[r²SCAN] A-site-ordered perovskite Ru4Cu3NdO12: density = 7.46 g/cm^3, signed distance to the hull of all other phases (positive above) = 12 meV/atom, N(EF) = 0.37 per eV per atom